DFT results

At the HSE06+D3(BJ) level, ordered GaSn0.25Ge0.75Se in Cm (remark: doubtful: it includes the strain energy of another functional's geometry) shows an energy of mixing from GaGeSe and GaSnSe in the R-3m structure of 1.099 meV/atom.
At the rVV10 level, ordered GaSn0.5Ge0.5Se in Cm shows an energy of mixing from GaGeSe and GaSnSe in the R-3m structure of 0.403 meV/atom.